DFT results

Q: What does GGA-PBEsol give for neutral H in an interstitial position in tetragonal Pd2Ni [#139] (27-atom simulation cell, Pd-rich chemical potentials)?
A: The E_f is -0.1 eV.

Q: What does PET-MAD-S 1.6 (machine-learned potential) give for a neutral Se vacancy (site 6 of 8) in Ta2Sn3S2Se8 [P3m1] (45-atom cell, from the pure elements) (remark: doubtful: it includes the strain energy of another functional's geometry)?
A: The E_f is 1.4 eV.

Q: What does BEEF-vdW give for a neutral O vacancy (next to 1 Al and 1 Hf) in trigonal Sr3HfAl2O9 [#164] (45-atom cell, μi = μi(pure element)) (remark: doubtful: it includes the strain energy of another functional's geometry)?
A: The E_f is 0.4 eV.

Task: estimate the r²SCAN+rVV10 result for neutral H in an interstitial position in monoclinic Ga4Al3P3As4 [#8] (28-atom cell, μi = μi(pure element)).
Answer: E_f 1.9 eV